Simulation summary

With PBE, we obtain for Co-site Pt (next to 6 Co, 3 Mo and 3 W) in hexagonal ordered W0.25Mo0.75Co (space group P-6m2, hexagonal) (x_Pt = 25%) a lattice constant a of 2.737 Å, a lattice constant c of 17.14 Å, a mean distance from the doped site to its 12 nearest neighbours of 2.776 Å and a change in volume per atom of 4.380 %.
Calculations on InGa4P5 (space group Cm) with PBEsol yield a lowest optical phonon at the zone centre (negative if imaginary) of 65.49 cm⁻¹.